Rb2Au2SeS3 in Amm2 by LDA → formation enthalpy -0.6 eV per atom
Ni2CuAg5 in No. 10 by PET-OMat-S (machine-learned potential) → formation enthalpy 0.2 eV per atom